DFT results

Within TM, PbGeAs2 (I-42d) (at p = 2 GPa) (remark: doubtful: it relaxed to a cell whose proportions differ from the given one's by over 8%) is found to have a computed energy band gap of 0.00 eV.
ScLaAl2O6 (P-3m1) was studied in DFT-LDA, where its directionally averaged hole effective mass (harmonic mean) equals 1.654 m₀.